First-principles data

## CaYZn10 (space group Pmmm), Hg at the Zn position (site 2 of 5), 1 out of 20
MS-B86bl results
density of states within about 0.4 eV of the Fermi level: 0.311 states/eV per atom

## ZrMnGe2 (space group P4/nmm), (100) surface, 11.2 Å film
GGA-PBEsol results
remark: doubtful
spin polarisation near the Fermi level: 3.45 %

## Hf2CoN2 (space group I4/mmm), (001) surface, 5.8 Å film
HSE results
remark: doubtful: it includes the strain energy of another functional's geometry
surface energy: 1.0 J/m2

## MnFeGe (space group Pmmn)
GGA-PBEsol results
lowest optical phonon at the zone centre (negative if imaginary): 87.86 cm⁻¹

## hexagonal close-packed Ni, substitutional Au, 1 out of 36
PET-OMat-S (machine-learned potential) results
substitution energy: 0.6 eV

## delta′-Ti2N (space group I41/amd)
r2SCAN+rVV10 results
density of states within about 0.2 eV of the Fermi level: 0.415 states/eV per atom

## HfRh4Zn2Ga (space group P4/mmm)
r²SCAN results
lattice constant a: 4.294 Å
lattice constant c: 6.159 Å

## WSi (space group P4/nmm), (001) surface, 11.2 Å film
GGA-PBEsol results
calculated band gap: 0.0 eV